Calculated properties

Q: What does r2SCAN+rVV10 shifted to the HSE06 gap give for In2Se5 (space group I4/m)?
A: The static index of refraction (electronic only) is 3.16, the optical permittivity ε_opt is 10.0, the 589 nm refractive index is 3.93, the Δn (long-wavelength limit) is 0.656, the birefringence Δn at 589 nm is 1.207 and the direct absorption onset at α = 1 μm⁻¹ is 2.15 eV.

Q: What does r2SCAN shifted to the HSE06 gap give for Na6P4S16Sr3 (space group R3m)?
A: The static index of refraction (electronic only) is 2.08, the optical permittivity ε_opt is 4.34, the 589 nm refractive index is 2.15, the Δn (long-wavelength limit) is 0.013, the birefringence Δn at 589 nm is 0.014 and the Abbe number is 22.

Q: What does r2SCAN shifted to the HSE06 gap give for Ca2Na3NbS6 (space group C2/m)?
A: The static index of refraction (electronic only) is 2.50, the optical permittivity ε_opt is 6.25, the 589 nm refractive index is 3.14, the Δn (long-wavelength limit) is 0.111, the birefringence Δn at 589 nm is 0.230 and the direct absorption onset at α = 1 μm⁻¹ is 2.19 eV.

Task: estimate the r2SCAN shifted to the HSE06 gap result for AlF4Li (space group P21/c).
Answer: static index of refraction (electronic only) 1.38, optical permittivity ε_opt 1.91, 589 nm refractive index 1.39, Δn (long-wavelength limit) 0.008, birefringence Δn at 589 nm 0.008 and Abbe number 150